Calculated properties

Hf2PtNiGe2 (P-4m2), neutral Ni antisite on the Pt site (Ni_Pt), 24-atom cell, μ_i = μ_i(pure element) by r²SCAN -> E_f 0.92 eV
NbS2Cl2 (C2/m), neutral interstitial Nb (Nb_i), 30-atom cell, μ_i = μ_i(pure element) by SevenNet-l3i5 (machine-learned potential) (remark: doubtful: it includes the strain energy of another functional's geometry) -> E_f 0.29 eV
MgZnO2 (C2), neutral O vacancy (next to 2 Mg and 2 Zn), 36-atom cell, from the pure elements by SevenNet-l3i5 (machine-learned potential) -> E_f 5.04 eV
CdHgSe2 (R3m), neutral Cd-on-Hg antisite, 28-atom cell, from the pure elements by PBE+D4 (remark: doubtful: it includes the strain energy of another functional's geometry) -> E_f -0.79 eV
Ta2Mo2SSe7 (P3m1), neutral Ta vacancy (next to 3 S and 3 Se), 36-atom cell, from the pure elements by GGA-PBEsol (remark: doubtful: it includes the strain energy of another functional's geometry) -> E_f 4.16 eV
InGa2Sb3 (P1), neutral In antisite on the Ga site (In_Ga) (site 2 of 4), 24-atom cell, μ_i = μ_i(pure element) by PET-OMat-S (machine-learned potential) -> E_f 0.12 eV
D019 YAl3, neutral Y-site vacancy (V_Y), 24-atom cell, Y-rich growth conditions by PET-OMAD-S (machine-learned potential) -> E_f 3.06 eV
SnGe15 (P3m1), neutral Ge vacancy (site 1 of 15), 48-atom cell, Sn-rich by r²SCAN (remark: doubtful) -> E_f 2.63 eV
SnSi3CGe3 (Pmm2), neutral Sn antisite on the Si site (Sn_Si) (next to 2 C), 32-atom cell, μ_i = μ_i(pure element) by r²SCAN -> E_f 0.02 eV
GeSi6 (Cm), neutral Si-on-Ge antisite (site 2 of 2), 42-atom cell, Si-rich by GGA-PBEsol (remark: doubtful: it relaxed to a cell whose proportions differ from the given one's by over 8%) -> E_f 0.00 eV
TaS2 (R-3m), neutral O at an interstitial site (O_i), 24-atom cell, S-rich growth conditions by MACE-MPA-0 (machine-learned potential) (remark: doubtful: it includes the strain energy of another functional's geometry) -> E_f 0.35 eV
Sn3PtS7Se (R3m), neutral Pt antisite on the Sn site (Pt_Sn), 24-atom cell, μ_i = μ_i(pure element) by r²SCAN -> E_f 0.00 eV
ordered Ga0.25Al0.75N (P-43m), neutral N-site vacancy (V_N), 32-atom cell, μ_i = μ_i(pure element) by GGA-PBEsol -> E_f 5.35 eV
Na6Cl5I (Cmmm), neutral Li interstitial, 24-atom cell, from the pure elements by SCAN (remark: doubtful: it includes the strain energy of another functional's geometry) -> E_f 2.17 eV
ordered PbS0.5Se0.5 (R-3m), neutral Pb-site vacancy (V_Pb), 28-atom cell, μ_i = μ_i(pure element) by PET-OMAD-S (machine-learned potential) -> E_f 1.76 eV
BaCa2PbO (P4/mmm), neutral Ba-site vacancy (V_Ba), 30-atom cell, μ_i = μ_i(pure element) by GGA-PBE -> E_f 1.60 eV
W3MoS4Te4 (P3m1), neutral S-on-W antisite (site 2 of 3), 36-atom cell, from the pure elements by LDA (remark: doubtful: it includes the strain energy of another functional's geometry) -> E_f 3.32 eV
NbSi2 (P3212), neutral Nb-site vacancy (V_Nb), 27-atom cell, Si-rich growth conditions by SevenNet-l3i5 (machine-learned potential) -> E_f 1.79 eV
YPtGa3 (I-4m2), neutral O at an interstitial site (O_i), 25-atom cell, μ_i = μ_i(pure element) by MACE-MPA-0 (machine-learned potential) -> E_f -2.75 eV
HfSnO4 (P21/m), neutral O-site vacancy (V_O) (next to 3 Sn), 24-atom cell, μ_i = μ_i(pure element) by LDA -> E_f 4.00 eV
Pb3S2Se (Immm), neutral Se-site vacancy (V_Se), 30-atom cell, μ_i = μ_i(pure element) by r2SCAN+rVV10 (remark: doubtful: it includes the strain energy of another functional's geometry) -> E_f 2.19 eV
SnGe (F-43m), neutral Ge vacancy, 32-atom cell, Ge-rich by PET-OMAD-S (machine-learned potential) -> E_f 1.46 eV
La2C3 (I-43d), neutral C interstitial, 40-atom cell, La-rich by PET-OMat-S (machine-learned potential) -> E_f 3.41 eV
CoNi3Si8 (Pm-3m), neutral Si-site vacancy (V_Si), 24-atom cell, μ_i = μ_i(pure element) by GGA-PBEsol -> E_f 1.78 eV